compound; system; functional; remark; ICOHP_avg,before of retained Ir–Ir back bonds for surface Ir that ends up bonded to 1 added F [eV]; back-bond strength as mean ICOHP after modification, intact Ir–Ir bonds of surface Ir bonded to 1 added F [eV]
F-covered Ir(111) at a coverage of 11.8 F atoms/nm², starting from the clean surface; 0.76 nm^2 surface supercell; r2SCAN+rVV10; from a provisional projection; -1.53; -1.45